Calculated properties

At the derived from perturbation theory for the dielectric response (r²SCAN) level, tetragonal NaZn2InTe4 [I-42m] shows a highest principal index of refraction of 2.70 and a ⟨Z*⟩(In) of 2.69 e. According to HSE, orthorhombic Na3AlP2 [Ibam] has a calculated minimum direct energy gap of 2.42 eV.